{"formula": "c-C5H6 adsorbate on the (110) facet of Mo", "xc": "rev-vdW-DF2", "ΔZPVE on adsorption [eV]": -0.04, "Bader charge on the adsorbate (net) [e]": -0.83, "ΔΦ_ads at an area of 1.12 nm² per adsorbate [eV]": -0.67, "maximum harmonic vibrational wavenumber of the adsorbate [1/cm]": 3046}
{"formula": "Zn(C2H5)F/Ru(0001)", "xc": "rev-vdW-DF2", "ΔZPVE on adsorption [eV]": -0.03, "Bader charge on the adsorbate (net) [e]": -0.23, "ΔΦ_ads at an area of 1.02 nm² per adsorbate [eV]": -0.26, "maximum harmonic vibrational wavenumber of the adsorbate [1/cm]": 3007}